Simulation summary

InGaZnO₄ in a low-density amorphous state at 5.24 g/cm³, O atom (bonded to 2 Ga and 1 Zn; 3.57 Å from the defect) at an O vacancy (charge 0; the missing O was bonded to 1 In and 2 Zn; nearest metals In at 1.7 Å, Zn at 1.7 Å, Zn at 2.9 Å, Ga at 3.1 Å and Ga at 3.3 Å) by LAK on r²SCAN geometries (remark: such values missed their lab check; a learned potential made the glass) -> ¹⁷O quadrupole coupling constant (C_Q) 5.58 MHz